Task: estimate the r²SCAN+rVV10 result for the reaction OH* + H* → O* + H2(g) (elimination from an adsorbed fragment; the group's H leaves with the other site's H, and its O atom bonds to that site) at two bonded surface atoms (Ga-OH and N-H) on otherwise clean GaN(10-10) (1.32 nm² cell) (remark: not checked against measurements).
Answer: ΔE$_{rxn}$ (separated products) 4.55 eV, energy change of reaction up to the adsorbed products 4.35 eV and energy of desorption of the gaseous product 0.19 eV

Q: What does r²SCAN+rVV10//rev-vdW-DF2 give for the reaction CH3N(CH3)CH2CHNCH3* → CH3N(CH3)CH2CHNCH2* + H* on Al-terminated NiAl(100) (remark: not checked against measurements)?
A: The surface reaction energy ΔE, each adsorbate in its own cell is 0.06 eV.

Task: estimate the optB88-vdW//rev-vdW-DF2 result for the reaction CFO* → CF* + O* on Ru(0001) precovered with 9.8 O per nm² (1.02 nm² cell) (remark: not checked against measurements).
Answer: surface reaction energy ΔE, each adsorbate in its own cell 0.14 eV

Task: estimate the RPBE//r²SCAN+rVV10 result for the reaction PH2* → PH* + H* (decomposition of an adsorbed fragment; the group's H moves to a surface As atom that is three or more bonds from its site) at two bonded surface atoms (In-PH2 and As-H) on otherwise unpassivated InAs(110) surface (in-plane supercell area 1.57 nm²) (remark: not checked against measurements; the surface rearranged as it relaxed).
Answer: reaction energy (negative = exothermic) 1.17 eV

Task: estimate the r²SCAN+rVV10//rev-vdW-DF2 result for the reaction H2* + Cl* → HCl* + H* on Si-terminated MnP-type RhSi(011) (axes b < a < c) precovered with 8.8 Cl per nm² (slab cell with a surface area of 1.58 nm²) (remark: not checked against measurements).
Answer: surface reaction energy ΔE, each adsorbate in its own cell -0.03 eV

Q: What does rev-vdW-DF2 give for the reaction SiHCl* → SiH* + Cl* on Co/Si-terminated CoSi2(110) (remark: not checked against measurements)?
A: The surface reaction energy ΔE, each adsorbate in its own cell is -0.40 eV.

Q: What does r²SCAN+rVV10//rev-vdW-DF2 give for the elementary step Si$_3$H$_8$* → SiH$_3$SiH$_2$SiH$_2$* + H* on NiSi(111) (Ni/Si termination) precovered with 1.9 cyclopentadienyl (Cp) per nm² (slab cell with a surface area of 1.54 nm²) (remark: not checked against measurements)?
A: The surface reaction energy ΔE, each adsorbate in its own cell is -1.48 eV.

Q: What does rev-vdW-DF2//r²SCAN+rVV10 give for the ligand transfer O* + TaF5 → O-TaF4* + F*, which hands F to a top Hf atom (originally bonded to 6 O) on clean ($\bar{1}$11) facet of m-HfO$_2$ (1.31 nm² slab cell) (remark: not checked against measurements; the ligand ends on another atom)?
A: The ΔE$_{rxn}$ (separated reactants → product, most favourable site found) is -2.99 eV.

Q: What does HSE06-D3(BJ)//r²SCAN+rVV10 give for the reaction O-H* + O-GeCl3* → (O)2GeCl2* + HCl (later ligand exchange; following O-H* + GeCl4 → O-GeCl3* + HCl; the grafted Ge is bonded to one O of the surface) on amorphous SiO$_2$ with 4.1 OH groups per square nanometer (in-plane supercell area 1.45 nm²) (remark: not checked against measurements; one patch of a glass that a learned potential made)?
A: The ΔE$_{rxn}$ (separated products) is 0.75 eV, the reaction energy to the separated products at the best site found is 0.62 eV, the energy change of reaction up to the adsorbed products is 0.44 eV and the energy of desorption of the gaseous product is 0.32 eV.

Task: estimate the HSE06-D3(BJ)//r²SCAN+rVV10 result for the reaction O-H* + O-InMe2* → (O)2InMe* + CH4 (later ligand exchange; following O-H* + InMe3 → O-InMe2* + CH4; the grafted In is bonded to one O and one OH of the surface) on hydroxylated bixbyite In2O3(111), with 3.4 bridging OH per nm² (1.78 nm² cell) (remark: not checked against measurements).
Answer: reaction energy to the separated products at the best site found 0.54 eV

Task: estimate the rev-vdW-DF2//r²SCAN+rVV10 result for the etch step (*Ge)2(*GeI)GeI + Br(g) → (*Ge)2GeIBr + *GeI• (Br• breaking the Ge-Ge dimer bond) on Ge(100)(2×1)-I, one I atop each dimer atom (1.28 nm² slab cell) (remark: not checked against measurements; a ligand bridges two atoms, which the equation doesn't show; its electronic state is in doubt; without the halogen atom's spin-orbit coupling).
Answer: reaction energy relative to the separated reactants -0.88 eV

Task: estimate the PBE0-D3(BJ) on r²SCAN+rVV10 geometries result for the reaction Si-O + HCl → Si-Cl + H-O of one molecule with one Si-O bond in amorphous MgSiO3 (at one 1.73 Å bond picked as typical, with the attacked Si bonded to 4 O, and the leaving O to 2 Si and 1 Mg at angles of 120° and 132° to the bond) (remark: the same calculation in r2SCAN+rVV10 missed its lab check on reaction energies; a learned potential made the glass; other bonds change too; the search is unsure in glasses with a metal; the molecule falls apart with no barrier).
Answer: Δ$_r$E relative to the infinitely separated molecule and glass, negative if exoergic 0.68 eV

Task: estimate the rev-vdW-DF2 result for the reaction Al(N(CH3)2)2(Me-amd)* → Al(N(CH3)2)2* + Me-amd* on Al/Cu-terminated η2-CuAl(001) (axes b < c < a) (Me-amd: N,N'-dimethylacetamidinate) (remark: this method puts whole depositions too far uphill).
Answer: surface reaction energy ΔE, each adsorbate in its own cell -0.64 eV

Q: What does r²SCAN+rVV10//rev-vdW-DF2 give for the dissociation of adsorbed CH$_2$OH into adsorbed CH$_2$ and OH on the Al-terminated Ni$_2$Al$_3$(10$\bar{1}$1) surface (remark: not checked against measurements)?
A: The surface reaction energy ΔE, each adsorbate in its own cell is -1.81 eV.

Task: estimate the rev-vdW-DF2//r²SCAN+rVV10 result for the reaction AlMe2* → AlMe* + Me* (further dissociation; following AlMe3 → AlMe2* + Me*; the grafted Al is bonded to three N and one Si of the surface) on bare β-Si3N4(0001) (1.50 nm² cell) (remark: not checked against measurements; a ligand had already left the adsorbed group, unlike in the equation; the starting fragment isn't quite the equation's).
Answer: E$_{rxn}$ 0.22 eV and reaction energy (to the product, at the best site found) -1.20 eV

Task: estimate the RPBE//r²SCAN+rVV10 result for the ligand transfer F* + CCl4 → Cl* + CFCl3, which hands Cl to a top Zr atom (originally bonded to 5 F and 3 O) on fluorinated ($\bar{1}$11) surface of monoclinic ZrO$_2$ with 18.0 F atoms per nm² (1.33 nm² slab cell) (remark: not checked against measurements; other bonds change too; the product has a lower form; the starting site has a lower form; the surface is metastable, as it has a lower form).
Answer: ΔE (separated reactants → separated products) 1.28 eV and ΔE$_{des}$ of the gaseous product -0.35 eV

Task: estimate the RPBE//rev-vdW-DF2 result for the surface reaction CCHCC(O)CH₂CH₂CC_ads → CCCH₂CH₂CO_ads + CCHC_ads over Ir(100) (remark: not checked against measurements).
Answer: surface reaction energy ΔE, each adsorbate in its own cell 0.29 eV

Q: What does PBE0-D3(BJ) on r²SCAN+rVV10 geometries give for the reaction La-O + HCl → La-Cl + H-O of one molecule with one La-O bond in amorphous-phase La$_2$Si$_2$O$_7$ (for cleavage of one typical La–O bond of length 2.64 Å, La center bound to 8 O, departing O bound to 1 Si and 3 La, angles at O of 94°, 98° and 113° to the bond) (remark: the same calculation in r2SCAN+rVV10 missed its lab check on reaction energies; a learned potential made the glass; other bonds change too; the search is unsure in glasses with a metal; the molecule falls apart with no barrier; the attacked bond doesn't fully break)?
A: The Δ$_r$E relative to the infinitely separated molecule and glass, negative if exoergic is -0.47 eV.

Task: estimate the RPBE//rev-vdW-DF2 result for the reaction cyclo[CH2CHCHCHCHCH]* → C6H6* + H* on Mo/Si-terminated tetragonal MoSi2(110) (remark: not checked against measurements).
Answer: surface reaction energy ΔE, each adsorbate in its own cell -0.22 eV

Task: estimate the rev-vdW-DF2 result for the Al(C$_2$H$_5$)$_3$I* → Al(C$_2$H$_5$)$_3$* + I* step on a θ-CuAl$_2$(101) slab with mixed Al/Cu termination (remark: this method puts whole depositions too far uphill).
Answer: surface reaction energy ΔE, each adsorbate in its own cell -0.41 eV

Q: What does rev-vdW-DF2 give for the reaction Pt(Cp)* + O* → Pt* + cyclo[CH(O)CHCHCHCH]* on Pt(111) (remark: this method puts whole depositions too far uphill)?
A: The surface reaction energy ΔE, each adsorbate in its own cell is 0.24 eV.

Task: estimate the RPBE//rev-vdW-DF2 result for the splitting of adsorbed SiH$_3$I into adsorbed SiH$_2$I and one hydrogen adatom on the silicon-terminated (210) face of HfSi (axis lengths b < c < a) (remark: not checked against measurements).
Answer: surface reaction energy ΔE, each adsorbate in its own cell 0.07 eV

Task: estimate the optB88-vdW//rev-vdW-DF2 result for the surface reaction CH$_3$F_ads → CH$_3$_ads + F_ads on single-crystal Rh(100) (remark: not checked against measurements).
Answer: surface reaction energy ΔE, each adsorbate in its own cell -0.71 eV

Task: estimate the RPBE//r²SCAN+rVV10 result for the etch step H(g) → H (on the site's neighbour Ge), with the surface's Ge-Ge parted (the first reaction of H• near the Si-Ge back bond of (*Ge)(*GeF)(*Si)SiF) on F-terminated Si$_{0.5}$Ge$_{0.5}$(100)-(2×1) with one F per dimer atom (near the site: one Ge that starts bonded to Si at 2.39, Ge at 2.44, Ge at 2.44 and Ge at 2.45 Å, 1.22 nm² cell) (remark: not checked against measurements; one random arrangement of the alloy).
Answer: product energy relative to the separated reactants -1.00 eV

Task: estimate the rev-vdW-DF2 result for AlH(CH$_3$)$_2$* → AlH(CH$_3$)* + CH$_3$* on the Al/Rh-terminated RhAl(110) surface with 15.8 preadsorbed Al atoms/nm² (slab cell with a surface area of 1.01 nm²) (remark: this method puts whole depositions too far uphill; the surface itself rearranges; an adsorbed state may be short-lived).
Answer: surface reaction energy ΔE, each adsorbate in its own cell -0.16 eV

Task: estimate the HSE06-D3(BJ)//r²SCAN+rVV10 result for the ligand transfer F* + SiCl2(CH3)2 → Cl* + SiFCl(CH3)2, which hands Cl to the added Ga atom (originally bonded to 6 F) on GaF$_3$(01$\bar{1}$2) surface with one added formula unit of GaF$_3$ (2.01 nm² slab cell) (remark: not checked against measurements; the product has a lower form).
Answer: energy change from the most tightly bound state found to the separated products 1.22 eV

Q: What does rev-vdW-DF2//r²SCAN+rVV10 give for the reaction NMe2* + H* → HNMe2 (ligand's removal by adsorbed hydrogen; following HNMe2 → NMe2* + H*) on unpassivated Ta(110) surface (in-plane supercell area 1.23 nm²) (remark: not checked against measurements)?
A: The ΔE$_{rxn}$ (separated products) is 2.30 eV, the energy change of reaction up to the adsorbed products is 1.07 eV and the energy of desorption of the gaseous product is 1.23 eV.

Task: estimate the HSE06-D3(BJ)//r²SCAN+rVV10 with a ωB97M-V cluster correction result for the reaction I* + H* → HI(g) (recombinative desorption) at the two atoms of one dimer (Ge-I and Sn-H) on otherwise Cl-covered Ge(001)-2×1 (2.56 nm² cell) (remark: not checked against measurements).
Answer: ΔE$_{rxn}$ (separated products) 1.94 eV, energy change of reaction up to the adsorbed products 1.09 eV and energy of desorption of the gaseous product 0.85 eV

Task: estimate the optB88-vdW//rev-vdW-DF2 result for the dissociation of adsorbed CH$_2$NH into adsorbed CHNH and H on the Al/Ru-terminated RuAl(110) surface (remark: not checked against measurements).
Answer: surface reaction energy ΔE, each adsorbate in its own cell -0.51 eV

Task: estimate the optB88-vdW//rev-vdW-DF2 result for the reaction AlH(CH$_3$)$_2$* → AlH(CH$_3$)* + CH$_3$* on the Al/Sc termination of Al$_3$Sc(111) precovered by Cp at 3.0 per nm² (slab cell with a surface area of 2.03 nm²) (remark: this method puts whole depositions too far uphill; the surface itself rearranges; may include a further rebuilding of the surface).
Answer: surface reaction energy ΔE, each adsorbate in its own cell -0.17 eV

Q: What does HSE06-D3(BJ)//r²SCAN+rVV10 give for the ligand transfer F* + TaCl5 → Cl* + TaFCl4, which hands Cl to a top Al atom (originally bonded to 3 O and 3 F) on fluorinated α-Al$_2$O$_3$(0001) with 15.3×10¹⁴ F/cm² (1.37 nm² slab cell) (remark: not checked against measurements; a surface atom is also pulled from its site)?
A: The E(adsorbed products) − E(separated reactants) is 1.63 eV.

Task: estimate the r²SCAN+rVV10//rev-vdW-DF2 result for the reaction CH2OH* → CHOH* + H* on Al-terminated D023-ZrAl3(110) (remark: not checked against measurements).
Answer: surface reaction energy ΔE, each adsorbate in its own cell 0.90 eV